{"compound": "monoclinic ZrO2", "space_group": "P2_1/c, No. 14", "system": "Si at the Zr position adjacent to the H interstitial, charge +1, C1 symmetry, local vibrational mode: the 2nd highest of 6, a bend or wag of H across its bond to O", "method": "DFT-r2SCAN", "¹⁶O → ¹⁸O isotope shift of the harmonic frequency for an O atom 0.99 Å from the defect H atom [cm⁻¹]": -1.7}